DFT results

Crystal; Space group; Method; Result; measured
NaNO3; P-62c; DFT-r2SCAN; "D_calc 2.16 g/cm³; energy relative to the most stable decomposition products 38 meV per atom; E_coh 3.84 eV/atom"; NaNO3 (R-3c): density = 2.26 g/cm³ (293 to 298 K), cohesive energy = 1795.4 kJ/mol (enthalpy of atomisation at 298.15 K)
B3LiN6Sr4; #229; r2SCAN+rVV10; "D_calc 3.86 g/cm³; energy relative to the most stable decomposition products -42 meV per atom; E_coh 5.40 eV/atom"; density = 3.797 g/cm³ (cubic, X-ray density)
Nb2Be3B; P-6m2; DFT-r2SCAN; "D_calc 5.76 g/cm³; energy relative to the most stable decomposition products 52 meV per atom; E_coh 5.50 eV/atom; D(EF) 0.31 per eV per atom"; -
CNNbO3; #4; rev-vdW-DF2; D_calc 3.08 g/cm³; -
CrRuTa2; #225; DFT-r2SCAN; "D_calc 14.10 g/cm³; energy relative to the most stable decomposition products 20 meV per atom; E_coh 6.69 eV/atom; D(EF) 0.28 per eV per atom"; -
CLiSeY; #12; r2SCAN+rVV10; "D_calc 4.44 g/cm³; energy relative to the most stable decomposition products 9 meV per atom; E_coh 5.34 eV/atom; D(EF) 0.20 per eV per atom"; -
Ca13Mg8Te7O42; R3; DFT-r2SCAN; "D_calc 4.63 g/cm³; energy relative to the most stable decomposition products 32 meV per atom; E_coh 5.02 eV/atom"; -
GaMg3N3; #160; DFT-r2SCAN; "D_calc 3.62 g/cm³; E_coh 3.99 eV/atom"; -
Ca2Cl4PtTe2; #164; vdW-DF3-opt2; "D_calc 4.50 g/cm³; energy relative to the most stable decomposition products 47 meV per atom"; -
I3RbY; #194; r2SCAN+rVV10; "D_calc 4.42 g/cm³; energy relative to the most stable decomposition products 64 meV per atom; E_coh 3.43 eV/atom; D(EF) 0.35 per eV per atom"; -
cubic GeTe; Fm-3m; DFT-r2SCAN; "D_calc 6.23 g/cm³; E_coh 3.07 eV/atom"; "density = 6.16 g/cm³ (cubic, 298 K); GeTe (R3m): cohesive energy = 589 kJ/mol (heats of formation)"
BiAl2Te2; P-3m1; r2SCAN+D4; "D_calc 5.15 g/cm³; energy relative to the most stable decomposition products 28 meV per atom"; -
F6Hg2Pb; #139; DFT-r2SCAN; "D_calc 8.81 g/cm³; energy relative to the most stable decomposition products 2 meV per atom; E_coh 2.93 eV/atom"; -
Li5Pd2; #127; r2SCAN+rVV10; "D_calc 3.83 g/cm³; energy relative to the most stable decomposition products 12 meV per atom; E_coh 2.68 eV/atom; D(EF) 0.26 per eV per atom"; -
MoRe2Tc3; P-62m; DFT-r2SCAN; "D_calc 14.42 g/cm³; E_coh 6.49 eV/atom; D(EF) 1.059 per eV per atom"; -
Li4Sr3Si2N6; C2/m; r2SCAN+rVV10; "D_calc 3.81 g/cm³; energy relative to the most stable decomposition products 73 meV per atom; E_coh 4.43 eV/atom"; -
gold monoiodide (AuI); #141; r2SCAN+rVV10; "D_calc 7.88 g/cm³; energy relative to the most stable decomposition products 56 meV per atom; E_coh 2.61 eV/atom"; AuI (P42/ncm): density = 8.25 g/cm³ (293 K, pycnometry), cohesive energy = 117.4 kcal/mol (298 K)
GeLi4Zn3; #115; DFT-PBEsol; "D_calc 4.45 g/cm³; D(EF) 0.21 per eV per atom"; -
LiNaO6Te2; #146; DFT-r2SCAN; "D_calc 5.05 g/cm³; energy relative to the most stable decomposition products 106 meV per atom; E_coh 3.78 eV/atom"; -
CeRh6Si4; #187; DFT-r2SCAN; "D_calc 9.05 g/cm³; energy relative to the most stable decomposition products -43 meV per atom; E_coh 6.06 eV/atom; D(EF) 0.38 per eV per atom"; -
In6LuP7S28; #82; r2SCAN+rVV10; "D_calc 3.23 g/cm³; energy relative to the most stable decomposition products 32 meV per atom; E_coh 3.69 eV/atom"; -
Pt2Se3Tl; #164; r2SCAN+rVV10; "D_calc 10.00 g/cm³; energy relative to the most stable decomposition products -64 meV per atom; E_coh 4.28 eV/atom"; -
CsF6LuRb2; #14; DFT-r2SCAN; "D_calc 4.73 g/cm³; E_coh 4.72 eV/atom"; -
wurtzite InN; P63mc; DFT-r2SCAN; "D_calc 6.86 g/cm³; E_coh 3.69 eV/atom"; density = 6.88 g/cm³ (wurtzite, 300 K), cohesive energy = 3.98 eV per atom (wurtzite)
Bi4PdSe6; #166; rev-vdW-DF2; "D_calc 7.94 g/cm³; energy relative to the most stable decomposition products 64 meV per atom; D(EF) 0.02 per eV per atom"; -
ScHfTi2N4; P63/mmc; DFT-r2SCAN; "D_calc 7.48 g/cm³; energy relative to the most stable decomposition products 54 meV per atom; E_coh 6.84 eV/atom; D(EF) 0.38 per eV per atom"; -
Rh2Si3Y3; #63; r2SCAN+rVV10; "D_calc 6.10 g/cm³; energy relative to the most stable decomposition products 6 meV per atom; E_coh 5.96 eV/atom; D(EF) 0.47 per eV per atom"; -
LaCrO3; Pnma; DFT-r2SCAN; "D_calc 6.75 g/cm³; energy relative to the most stable decomposition products -126 meV per atom; E_coh 6.37 eV/atom"; density = 6.7 g/cm³
barium calcium niobate (Ba3CaNb2O9); #164; DFT-r2SCAN; "D_calc 5.87 g/cm³; E_coh 6.36 eV/atom"; -
Tl3SbS3; R3m; r2SCAN+rVV10; "D_calc 7.13 g/cm³; E_coh 3.15 eV/atom"; -
calcium sulphate (CaSO4); #141; DFT-r2SCAN; "D_calc 3.05 g/cm³; energy relative to the most stable decomposition products 16 meV per atom; E_coh 5.11 eV/atom"; "CaSO4 (Cmcm): cohesive energy = 2887.8 kJ/mol (298.15 K, enthalpy of atomisation at 298 K); CaSO4 (anhydrite, Cmcm): density = 2.963 g/cm³ (single crystal, 298 K)"
HoPd5Ge; P4/mmm; DFT-r2SCAN; "D_calc 10.84 g/cm³; energy relative to the most stable decomposition products 107 meV per atom; D(EF) 0.19 per eV per atom"; -